Simulation summary

[r²SCAN ΔSCF on r²SCAN+rVV10 geometries] amorphous SiO2 with 4.1 Si-CH3 per nm², N atom (in a molecule with no bond to the surface; bonded to 2 N) of intact adsorbed benzotriazole, coverage 0.69 per nm² (remark: its lab check passed, but had no case like this; one small patch, and a learned potential made the glass): N 1s core ionization energy (relative to the vacuum level of the surface with no adsorbate, calibrated using one experimental peak) = 404.88 eV
[PBEsol ΔSCF on r²SCAN+rVV10 geometries] β-Si3N4(0001) surface with 6.0 NH2 and 6.0 NH groups per nm², N atom (in CH5AlN; bonded to 2 H and Al; accepting 3 H bonds from N) of the adsorbed product of the step N-AlMe2* + NH3 → N-AlMe(NH2)* + CH4 (earlier: AlMe3 monomer binds at N-H and loses Me as CH4), θ = 0.67 nm⁻² (remark: its lab check passed, but had no case like this; the product may have lower forms): N 1s core ionization energy (relative to the vacuum level of the surface with no adsorbate, calibrated using one experimental peak) = 401.81 eV, N 1s binding energy shift relative to the substrate peak = 1.26 eV